tetragonal Co6NbTi (P4/mmm, #123), uniaxial strain ∥ [001]: -2% by SevenNet-0 (machine-learned potential) => E_strained − E_unstrained 1.179 meV/atom, σ (uniaxial, tension positive) -1.550 GPa
monoclinic GeSiN2O (Cm, #8), +2.4% axial strain along [001] at fixed cross-section by PET-OMAD-S (machine-learned potential) => E_strained − E_unstrained 6.068 meV/atom, σ (uniaxial, tension positive) 6.376 GPa
tetragonal SnPb4Se5 (I4/mmm, #139), biaxially strained by -1% in the (001) plane by RPBE => E_strained − E_unstrained 2.175 meV/atom, mean in-plane stress σ_∥ (positive = tensile) -1.157 GPa
wurtzite AlN (P63mc, #186), biaxially strained by +0.8% in the (11-20) plane by DFT-PBEsol => E_strained − E_unstrained 1.601 meV/atom, mean in-plane stress σ_∥ (positive = tensile) 3.182 GPa
monoclinic GaNaSi2O6 (C2/c, #15), uniaxial strain ∥ [010]: +2.25% by PET-OMat-S+D3(BJ) (machine-learned potential) => E_strained − E_unstrained 2.629 meV/atom, σ (uniaxial, tension positive) 3.510 GPa
Dy2Hf2O7 (Fd-3m), +1.5% uniaxial strain along [110] by PET-OMat-S (machine-learned potential) => E_strained − E_unstrained 2.249 meV/atom, σ (uniaxial, tension positive) 3.592 GPa
rhombohedral InSc6N7 (R-3m, #166), uniaxial strain ∥ [11-20]: +2.25% by PET-OMat-S (machine-learned potential) => E_strained − E_unstrained 6.088 meV/atom, σ (uniaxial, tension positive) 7.253 GPa
SnS2, sheet, +4% biaxial strain in its plane by DFT-PBEsol => E_strained − E_unstrained 30.77 meV/atom, avg. in-plane σ_2D (tension > 0) 3.071 N/m
CsRb3Se6 (Cm), -1.5% biaxial strain in the (001) plane by MACE-MPA-0 (machine-learned potential) (remark: doubtful: it relaxed to a cell whose proportions differ from the given one's by over 8%) => E_strained − E_unstrained 1.208 meV/atom, mean in-plane stress σ_∥ (positive = tensile) -0.327 GPa
LaCrO3 (R-3c), +0.75% uniaxial strain along [0001] by MACE-MPA-0 (machine-learned potential) => E_strained − E_unstrained 0.385 meV/atom, σ (uniaxial, tension positive) 1.338 GPa
SnGe3Se4 (C2/m), +0.5% biaxial strain in the (001) plane by WC => E_strained − E_unstrained 0.418 meV/atom, mean in-plane stress σ_∥ (positive = tensile) 0.567 GPa
Sc5InN6 (C2/m), +3% biaxial strain in the (001) plane by PET-MAD-S 1.6+D3(BJ) (machine-learned potential) => E_strained − E_unstrained 24.11 meV/atom, mean in-plane stress σ_∥ (positive = tensile) 10.44 GPa
zincblende CdS (F-43m, #216), biaxially strained by -0.5% in the (110) plane by Stillinger-Weber (force field) => E_strained − E_unstrained 0.523 meV/atom, mean in-plane stress σ_∥ (positive = tensile) -0.678 GPa
zincblende MgS, +1.5% axial strain along [111] at fixed cross-section by DFT (r2SCAN) => E_strained − E_unstrained 1.393 meV/atom, σ (uniaxial, tension positive) 1.525 GPa
hexagonal Ga2Al2Ni7 (P-6m2, #187), biaxially strained by -1% in the (0001) plane by PET-OMat-S (machine-learned potential) => E_strained − E_unstrained 2.883 meV/atom, mean in-plane stress σ_∥ (positive = tensile) -3.796 GPa
monoclinic CoIr7Sc4 (C2/m, #12), +2.4% axial strain along [001] at fixed cross-section by DFT-PBE (remark: doubtful: it includes the strain energy of another functional's geometry) => E_strained − E_unstrained -5.387 meV/atom
rhombohedral InScGa2O6 (R3, #146), biaxially strained by -2% in the (0001) plane by PET-OMat-S (machine-learned potential) => E_strained − E_unstrained 10.56 meV/atom, mean in-plane stress σ_∥ (positive = tensile) -7.641 GPa
cubic Ti2CaBaO6 (Fm-3m, #225), biaxially strained by -1.2% in the (001) plane by PET-OMat-S+D3(BJ) (machine-learned potential) => E_strained − E_unstrained 4.049 meV/atom, mean in-plane stress σ_∥ (positive = tensile) -4.519 GPa
P, free-standing 2D crystal, uniaxial Δa/a_0 = +1.6%, with a the shortest lattice vector by DFT-PBEsol => E_strained − E_unstrained 2.298 meV/atom, σ_2D (uniaxial, tensile positive) 1.235 N/m
Zn3S2Se (P3m1), +2.4% biaxial strain in the (0001) plane by MACE-MPA-0 (machine-learned potential) => E_strained − E_unstrained 9.803 meV/atom, mean in-plane stress σ_∥ (positive = tensile) 2.945 GPa
trigonal HgCd2SeTe2 (P3m1, #156), biaxially strained by +1.5% in the (0001) plane by Stillinger-Weber (force field) => E_strained − E_unstrained 3.680 meV/atom, mean in-plane stress σ_∥ (positive = tensile) 1.206 GPa
wurtzite InSb (P63mc), -0.75% uniaxial strain along [1-100] by DFT (r2SCAN) => E_strained − E_unstrained 0.368 meV/atom, σ (uniaxial, tension positive) -0.458 GPa
rhombohedral GaBi2ScO6 (R3, #146), uniaxial strain ∥ [0001]: -1.5% by MACE-MPA-0 (machine-learned potential) => E_strained − E_unstrained 1.206 meV/atom, σ (uniaxial, tension positive) -1.874 GPa
monoclinic Ru5GeSi2 (P2/m, #10), biaxially strained by -3% in the (100) plane by DFT-PBE => E_strained − E_unstrained 26.83 meV/atom, mean in-plane stress σ_∥ (positive = tensile) -9.891 GPa